DFT (PBEsol) run on orthorhombic BaLa2O4 in Cmcm, No. 63, neutral Ba self-interstitial, 28-atom supercell, referenced to the pure elements finished: formation energy = 4.62 eV
DFT (r2SCAN) run on trigonal Pb2SnS2Te in P-3m1, No. 164 finished: lattice constant a = 4.320 Å, lattice constant c = 10.56 Å, density = 7.053 g/cm³, mean distance to the nearest neighbour = 3.012 Å, shortest distance between two atoms = 2.951 Å